{"compound": "amorphous In-Zn mixed oxide with a molar In-to-Zn ratio of 5:1", "system": "O atom (bonded to 3 In; 2.98 Å from the defect) at interstitial H (charge +1; as a hydroxyl; nearest metals In at 2.5 Å, In at 2.7 Å, In at 2.8 Å, In at 2.8 Å and In at 2.9 Å)", "method": "HSE06 on r2SCAN geometries", "remark": "such values missed their lab check; a learned potential made the glass", "¹⁷O quadrupole coupling constant (C_Q) [MHz]": 3.52}
{"compound": "gas-phase reaction Cd(NMe2)2 → Cd(NMe2) + NMe2", "method": "ωB97M(2)//PBE0-D3(BJ)", "remark": "not checked against measurements", "bond-breaking enthalpy at 298 K [kJ mol⁻¹]": 224.8}
{"compound": "B segregated at the fcc Rh Σ5 (210)[001] symmetric tilt GB", "system": "solute coverage 1.24 atoms/nm²", "method": "RPBE", "remark": "the same calculation in r2SCAN missed its lab check", "E_seg at the most stable site (reference: most stable site in bulk Rh, negative = bound) [eV]": -1.04}
{"compound": "gaseous c-C5F8", "system": "name: octafluorocyclopentene", "method": "r2SCAN-D4//ωB97X-D3(BJ)", "remark": "this method's mean absolute error is over its lab check's limit", "first vertical ionization energy [eV]": 11.16, "adiabatic electron affinity [eV]": 0.99}
{"compound": "Sc-doped polar orthorhombic Hf0.5Zr0.5O2 (Pca2₁) with Sc on 6.25% of cation sites and charge-compensating vacancies on 1.56% of O sites", "system": "zero stress, single Hf15Zr15Sc2O63 SQS, homogeneous polarization switching via Pbcm, O ions crossing the cation planes", "method": "r2SCAN+rVV10", "remark": "this method missed its lab check; real films switch at far lower fields", "forward intrinsic coercive field (maximum-slope estimate from the switching path) [MV/cm]": 17.0, "intrinsic coercive field for backward switching, from the steepest slope of the energy path [MV/cm]": 16.3}
{"compound": "electron-impact ion-pair formation from gas-phase SO2F2 giving SOF2⁺ and O⁻", "method": "CCSD(T)//ωB97X-D3(BJ)", "remark": "not checked against measurements", "Eth (thermochemical, 0 K) [eV]": 14.98}
{"compound": "the reaction RhH* → Rh* + H* on Si-terminated MnP-type RhSi(011) (axes b < a < c)", "method": "optB88-vdW//rev-vdW-DF2", "remark": "the same calculation in rev-vdW-DF2 missed its lab check", "Ea from the adsorbed reactant [eV]": 0.59}
{"compound": "AuAl2", "space_group": "Fm-3m, cubic", "system": "glide by [100] on the (001) slip plane, interplanar spacing 1.50 Å at the slip plane", "method": "DFT-r2SCAN", "remark": "not checked against measurements", "unstable SFE with out-of-plane relaxation only [mJ/m²]": 1444, "fractional slip displacement at the energy maximum, relaxed only along the plane normal": 0.29, "ideal shear strength (atoms relaxed only normal to the slip plane) [GPa]": 13.25}